DFT results

crystal; space group; case; functional; remark; result
unmodified cobalt (0001); -; ordered monolayer of the phosphonic acid C8H19O3P (R-PO(OH)2 → RPO3* + H2, R = octyl), grafting density 3.17 molecules/nm², 1 per simulation cell; rev-vdW-DF2; this kind of calculation missed its lab check; monolayer thickness (top atom of the uncoated surface to top atom of the molecules, excluding H) 9.3 angstrom
gas-phase ion-pair formation e⁻ + Hf(NMe2)2(OH) → Hf(NMe2)2⁺ + OH⁻ + e⁻; -; -; B2GP-PLYP-D3(BJ)//ωB97X-D3(BJ); not checked against measurements; thermochemical reaction threshold ΔE(0 K) 9.42 eV
amorphous indium-gallium oxide (2:1 In:Ga); -; "In atom (with a share of the trapped electrons; neighbours O at 2.19, 2.30, 2.31, 2.38 and 2.53 Å; nearest metal In at 3.03 Å; 1.86 Å from the defect) at an O vacancy (charge 0; the missing O was bonded to 4 In; nearest metals In at 1.9 Å, In at 2.1 Å, In at 2.2 Å, In at 2.6 Å and In at 3.6 Å)"; HSE06 ΔSCF on r2SCAN geometries; "not checked against measurements; a learned potential made the glass; it may ionize in a larger cell"; ΔE_B(In 3d) with respect to the pristine-film In average -0.53 eV
second intermediate in the aqueous cleavage of the Si-Si bond of SiH2(OH)-SiF3 (a cluster model of silicon) by F⁻; -; "3 further explicit waters, etchant at 1 mol/L, associative path; at this point: with the bond broken and a new group on the center"; B3LYP-D4/C-PCM; -; "silicon–silicon separation along the bond to the leaving group 4.467 angstrom; d(Si–F) of the new bond 1.634 angstrom; angle between the newly formed bond and the leaving-group bond 174 °"
Ca,O-codoped wurtzite Al0.75Sc0.25N with 4.17% of the cation sites occupied by Ca and 4.17% of the anion sites by O; -; cell and ions relaxed to zero stress, one Al34Sc12Ca2N46O2 SQS cell, single ferroelectric domain; LDA; the same calculation in r2SCAN+rVV10 missed its lab check; "piezoelectric tensor component d33 21.3 pm/V; piezoelectric tensor component d31 -7.9 pm/V; piezoelectric tensor component d15 -3.2 pm/V; effective piezoelectric coefficient d33,f of a clamped film along c 11.62 pm/V"
thermal atomic layer deposition of iridium on Ir(111) from Ir(MeCp)(chd) with (CH3)2NNH2 as the co-reactant; -; doses: 10 Pa for 2 s then 100 Pa for 10 s, with 5 s purges, chd: 1,3-cyclohexadiene; a mean-field microkinetic model on r2SCAN+rVV10//rev-vdW-DF2 (worse than guessing on published processes); "this model missed its lab check; the model has no sink for the precursor's carbon, so any that stays limits growth; no growth of Ir, with solid C favoured; that may be false, as this functional puts deposition too far uphill; not yet steady"; net Ir loading per cycle at T = 200 °C 0.00 atoms/nm²
amorphous In-Ga-Zn oxide (In:Ga:Zn = 2:1:1); -; "In atom (with a share of the trapped electrons; neighbours O at 2.11, 2.11, 2.35 and 2.43 Å; nearest metal Ga at 2.74 Å; 2.82 Å from the defect) at interstitial H (charge -1; as a hydroxyl; nearest metals In at 2.5 Å, In at 2.7 Å, Zn at 2.7 Å, In at 2.8 Å and Ga at 3.0 Å)"; HSE06 ΔSCF on r2SCAN geometries; "not checked against measurements; a learned potential made the glass; metals trap two of the electrons, and in HSE06 such forms are almost never as stable as charge +1; includes a lasting rearrangement of the glass; without the cell's charged background, about 0.2 eV higher per unit of positive charge"; ΔE_B(In 3d) with respect to the pristine-film In average 0.00 eV
gaseous MnBr3; -; name: manganese tribromide; CCSD(T)//ωB97X-D3(BJ); not checked against measurements; "vertical ionization energy 10.36 eV; first adiabatic ionization energy (cation relaxes to a rearranged structure) 9.35 eV; vertical electron affinity 4.28 eV; adiabatic EA 4.89 eV"
gaseous Zn(NEtMe)2⁻; -; doublet, anion of: bis(ethylmethylamido)zinc; ωB97X-D3(BJ); the ion is at best metastable; "Hirshfeld charge on Zn 0.11 e; least positive Hirshfeld charge on one ethylmethylamido ligand -0.56 e; most positive Hirshfeld charge on one ethylmethylamido ligand -0.54 e; integrated spin density on the Zn atom (Hirshfeld partitioning) 0.71; lowest Hirshfeld spin population on one ethylmethylamido ligand 0.12; highest Hirshfeld spin population on one ethylmethylamido ligand 0.17"
isolated slab of 6 cation layers cleaved from bulk brookite TiO2 parallel to (100); -; 1 O removed from each face of the 28 Å² slab cell with 2 Cl added for each one, indexed using cell edges of 9.2, 5.4 and 5.1 Å; r2SCAN+rVV10; "not checked against measurements; these methods wrongly put other TiO2 phases below rutile"; "energy relative to the bulk rutile (P42/mnm) phase and free HCl and H2O at 0 K 238.4 meV per cation; bulk energy of the corresponding polymorph with respect to rutile (P42/mnm) -15.8 meV per cation"
Al3Li; Pm-3m; lithium-on-aluminum-site plus aluminum monovacancy pair; RPBE; the same calculation in r2SCAN missed its lab check on diffusion in compounds; defect formation energy (effective), E_f^eff, for the on-stoichiometry crystal at 300 °C 1.05 eV
α-cristobalite SiO2(101) with 4.9 Si-H per nm²; -; etch step (*O)3SiH + HCl(g) → (*O)3SiCl + H2(g) (HCl replacing H), simulation cell of 1.63 nm²; r2SCAN+rVV10; -; "highest occupied energy level of the slab relative to vacuum after the reaction step and removal of any gaseous product -8.23 eV; E_LUMO of the reacted slab (E_vac = 0, any gas product removed) -0.90 eV; change in perpendicular dipole moment per cell from the starting surface to the end of the step (positive towards the vacuum, any evolved gas removed) -0.12 e Å"
single Ti atom on freestanding monolayer 1H-WSe2 with a V_W defect; -; relaxed adsorption geometry, approach from above; r2SCAN+rVV10; this method missed its lab check; height relative to the layer mid-plane (negative below) 0.00 angstrom
gas-phase dissociative ionization e⁻ + TeH(NHMe) → Te(NHMe) + H⁺ + 2 e⁻; -; -; PBE0-D3(BJ)//ωB97X-D3(BJ); not checked against measurements; thermochemical reaction threshold ΔE(0 K) 16.10 eV
F-passivated 2×1 Si(100) surface with each dimer atom capped by a single F; -; one impact of a neutral 15 eV Ar atom, incident along the normal, on a line that passes 1.31 Å from Si 2.5 Å below the top and 0.63 Å from Si 3.9 Å below the top, slab at 0 K, at the moment of the greatest force on the projectile; r2SCAN; "not checked against measurements; one trajectory, not a mean"; potential energy V (zero for the slab at rest with the projectile far away) 7.98 eV
electron-attachment-induced cleavage of vapor-phase FeF(CO) into neutral Fe(CO) and the atomic fluorine anion; -; -; PBE0-D3(BJ)//ωB97X-D3(BJ); "not checked against measurements; a ground state's spin is unsure"; thermochemical reaction threshold ΔE(0 K) 2.36 eV